DFT results

calcium ruthenium phosphide CaRu2P2 (I4/mmm, #139), neutral Ca vacancy defect, 25-atom cell, from the pure elements
functional: r2SCAN
defect formation enthalpy ΔH_f: 3.21 eV

Cs2AgCuO4 (Amm2), (010) surface, 7.8 Å film
functional: HISS
EA: 2.23 eV

hexagonal GeSb4Te7, Ni dopant on a Ge site, 1 in 4
functional: r2SCAN+rVV10
net magnetic moment of the simulation cell (spin only): 2 μB
largest local spin magnetic moment μ_spin: 1.206 μB

Ni-Au-In compound NiAuIn4 (P4/mmm, #123), neutral In vacancy defect, 24-atom cell, from the pure elements
functional: HSE06
remark: doubtful: it includes the strain energy of another functional's geometry
defect formation enthalpy ΔH_f: 1.45 eV

Zr-Ir-Zn compound ZrIr2Zn (Fm-3m, #225)
functional: N12
DOS near E_F (about ±0.4 eV): 0.225 states/eV per atom

cesium lanthanum telluride CsLaTe2 (R-3m, #166), neutral Te vacancy defect, 28-atom cell
functional: AM05
remark: doubtful: the moment doesn't fit the electron count, so bands are partly filled on this k-mesh
net magnetic moment of the simulation cell (spin only): 1.244 μB
largest local spin magnetic moment μ_spin: 0.071 μB

lanthanum platinum palladium silicide LaPt2PdSi2 (C2/m, #12), Au dopant on a Pt site, 1 in 8
functional: PBEsol
substitutional energy: 1.24 eV

TiSi2C3 (Cm, #8), Bi dopant on a Si site (site 1 of 4), 1 in 16
functional: PET-OMat-S (machine-learned potential)
substitutional energy: 3.54 eV

Mg-Cu-Zn compound Mg5Cu4Zn (P4/mmm, #123)
functional: PBEsol
DOS near E_F (about ±0.2 eV): 0.311 states/eV per atom

ScTi3In3 (P63/m)
functional: PBEsol
calculated bandgap: 0.00 eV

Pb5Sn3SeTe7 (R3m, #160), Sb dopant on a Te site (site 5 of 7), 14.3% Sb
functional: r2SCAN
cell parameter a: 4.509 Å
c: 89.30 Å
⟨d⟩ from the doped site to its 6 NNs: 3.123 Å
per-atom volume change ΔV/V_0: -1.337 %

MoSi3C4 (Fmm2)
functional: LDA
DOS near E_F (about ±0.4 eV): 0.539 states/eV per atom
largest local spin magnetic moment μ_spin: 0.000 μB